Computed values

- F-transfer step from adsorbed CF<sub>2</sub>O to the Ir(100) surface, CF<sub>2</sub>O* → CFO* + F*: rev-vdW-DF2 C-F distance in the transition state (breaking bond) 1.50 Å, magnitude of the transition state's imaginary frequency (rigid slab) 60 cm-1, net Bader charge on the adsorbate in the transition state -0.68 e, zero-point correction to the forward barrier -0.02 eV